DFT results

Formula & System & Theory & Remark & ⁶⁷Zn quadrupole coupling constant (C_Q) [MHz] \\
\hline
amorphous-phase InGaZnO$_{4}$ & Zn atom (bonded to 5 O; 3.98 Å from the defect) at an O vacancy (charge 0; the missing O was bonded to 3 In and 1 Ga; nearest metals Ga at 1.4 Å, In at 1.9 Å, In at 2.2 Å, In at 2.6 Å and Ga at 3.4 Å) & LAK on r²SCAN geometries & such values missed their lab check; a learned potential made the glass & 14.5 \\